At the r2SCAN level, the Cu3GeO4(110) surface (Pmn21) (8.3 Å slab) shows a surface energy per unit area of 0.7 J/m².